DFT results

r²SCAN on r²SCAN+rVV10 geometries run on bare β-Ga2O3(010), surface Ga atom (bonded to 3 O, and to F of the adsorbate; 0.1 Å below the adsorbate-free surface's top heavy atom; Ga-O 1.76 to 1.87 Å, Ga-adsorbate F 1.97 Å) beside reacted HF (split into F (on Ga) and H (on O)), coverage 0.73 per nm² (remark: the surface is metastable, as it has a lower form; other products may be lower) finished: Bader charge of Ga (ground state) = 1.91 e, Bader charge of Ga (with the core hole, counting its charge) = 2.30 e
DFT-r2SCAN run on zinc-blende GaAs (F-43m), Be on Ga's site next to Ga on As's site, charge +1 (remark: the ground state's spin is unsure) finished: Bader charge of Ga (one atom 1.4 Å from the defect's centre) = 0.12 e, Bader charge of As (one atom 2.6 Å from the defect's centre) = -1.03 e, Bader charge of As (mean over 2 atoms 2.9 Å from the defect's centre) = -1.00 e, Bader charge of Ga (mean over 2 atoms 3.3 Å from the defect's centre) = 0.45 e, Bader charge of Ga (one atom 3.9 Å from the defect's centre) = 0.58 e, Bader charge of As (mean over 2 atoms 4.1 Å from the defect's centre) = -0.66 e
DFT-r2SCAN run on zinc blende gallium phosphide, P-site Cl (Cl_P), charge 0, atom: Ga with 3 P at 2.37 to 2.65 Å, 1 Ga at 2.71 Å and 1 Cl at 2.90 Å, 2.9 Å from the defect finished: Bader charge of Ga (ground state) = 0.62 e, change in the Bader charge of Ga (from the perfect crystal) = -0.18 e
r²SCAN on r²SCAN+rVV10 geometries run on clean (10-10)-oriented GaN surface, surface Ga atom (bonded to 3 N, and to N of the adsorbate; 0.1 Å below the adsorbate-free surface's top heavy atom) beside reacted NF3 (split into N2 (with N from the slab, on Ga) and 3 × F (on Ga)), areal coverage of 1.01 per square nanometer (remark: other products may be lower) finished: Bader charge of Ga (ground state) = 1.62 e, Bader charge of Ga (with the core hole, counting its charge) = 1.90 e